Simulation summary

When Rh$_2$NbTa$_5$ (space group P$\bar{4}$m2, #115) is calculated with r²SCAN, the lattice constant a is 5.149 Å and the c is 5.121 Å. When AlCu$_6$Mg (space group P$\bar{6}$m2, #187) is calculated with r²SCAN, the lattice constant a is 5.203 Å and the c is 4.245 Å.